crystal & space group & method & result \\
\hline
Ni1 P4 Tc3 & #6 & r2SCAN meta-GGA & interband ε2 (0.5 eV) 27; interband ε2 (0.75 eV) 20; interband ε2 (1 eV) 19; interband ε2 (1.25 eV) 20; interband ε2 (1.5 eV) 23; interband ε2 (2 eV) 20 \\
Pt1 Rh1 Zr4 & #65 & r2SCAN meta-GGA & interband ε2 (0.5 eV) 39; interband ε2 (0.75 eV) 41; interband ε2 (1 eV) 33; interband ε2 (1.25 eV) 36; interband ε2 (1.5 eV) 37; interband ε2 (2 eV) 27 \\
Al1 Au2 Bi1 & #166 & r2SCAN meta-GGA & interband ε2 (3 eV) 13; interband ε2 (5 eV) 4.3 \\
manganese aluminum germanide & #8 & r2SCAN meta-GGA & interband ε2 (0.5 eV) 23; interband ε2 (0.75 eV) 34; interband ε2 (1 eV) 36; interband ε2 (1.25 eV) 39; interband ε2 (1.5 eV) 32; interband ε2 (2 eV) 24 \\